rhombohedral Bi2SeS2 (space group R-3m) was studied in r2SCAN+rVV10, where its modulus of elasticity in shear equals 21 GPa and its Young's modulus E equals 52 GPa. tetragonal lithium calcium germanate (space group I-42m) was studied in r2SCAN+rVV10, where its modulus of elasticity in shear equals 54 GPa and its Young's modulus E equals 136 GPa.